1. Si, N(i)–O(i) complex, charge 0, spin 1/2, about Cs symmetry, nucleus: Si with 1 O at 1.64 Å, 1 N at 1.74 Å and 2 Si at 2.32 to 2.33 Å, 2.94 Å from the atom with the most spin: PBEsol on HSE06 geometries (remark: this charge is never the stable one; the isotropic part lacks core polarization) ²⁹Si Fermi contact term -30.6 MHz, anisotropic ²⁹Si hyperfine constant b (A∥ = a + 2b) -1.55 MHz
2. 4H-SiC, N(C)–O(C) complex, 4H polytype, charge 0, spin 1/2, on the hexagonal site of C and the quasi-cubic site of C, about Cs symmetry, nucleus: Si with 4 C at 1.87 to 1.90 Å, 3.1 Å from the atom with the most spin, mean of 2 alike: PBEsol on HSE06 geometries (remark: this charge is never the stable one; the isotropic part lacks core polarization) ²⁹Si Fermi contact term -44.6 MHz, anisotropic ²⁹Si hyperfine constant b (A∥ = a + 2b) -0.61 MHz
3. low quartz (SiO2), Al(Si)–F(i) complex, charge -1, spin 1/2, about C1 symmetry, nucleus: Si with 4 O at 1.59 to 1.62 Å, 3.14 Å from the atom with the most spin: PBEsol on HSE06 geometries (remark: the isotropic part lacks core polarization) ²⁹Si Fermi contact term 0.70 MHz, anisotropic ²⁹Si hyperfine constant b (A∥ = a + 2b) -0.55 MHz
4. beta-Si3N4, Sn(Si) center, charge -1, spin 1/2, about Cs symmetry, nucleus: Si with 4 N at 1.68 to 1.76 Å, 3.07 Å from the atom with the most spin, mean of 2 alike: HSE06 (remark: this charge is never the stable one; the isotropic part lacks core polarization) ²⁹Si Fermi contact term 7.33 MHz, anisotropic ²⁹Si hyperfine constant b (A∥ = a + 2b) -0.47 MHz